First-principles data

Calculations on the CoCuAl (110) surface [I4mm] (film thickness 10.0 Å) with WC (remark: doubtful: it includes the strain energy of another functional's geometry) yield a surface energy of 2.2 J/m².
Calculations on the Th₂Ag (101) surface [I4/mcm] (film thickness 9.1 Å) with DFT-r2SCAN yield a surface energy of 1.3 J/m².
Calculations on the CoCu₃Al₂ (112̄0) surface [R3̄m] (film thickness 3.9 Å) with PET-OMat-S (machine-learned potential) yield a surface energy of 1.0 J/m².
With PBE+D3(BJ), we obtain for the (110) surface of CsKSnCl6 [F-43m] (11.1 Å film) (remark: doubtful: it includes the strain energy of another functional's geometry) a surface energy of 0.2 J/m².
Calculations on the (110) surface of CoRh [P4/mmm] (3.8 Å film) with DFT-PBE (remark: doubtful) yield a surface energy of 2.3 J/m².
With DFT-PBE, we obtain for the PtSi₄ (101) surface [P4/nbm] (film thickness 7.3 Å) a surface energy of 0.8 J/m².
Calculations on the chalcopyrite lithium indium telluride (110) surface [I4̄2d] (film thickness 9.2 Å) with DFT-PBE yield a surface energy of 0.3 J/m².
With PET-OMAD-S+D3(BJ) (machine-learned potential), we obtain for the (010) surface of BaNCSCl [P21/m] (9.2 Å film) a surface energy of 0.4 J/m².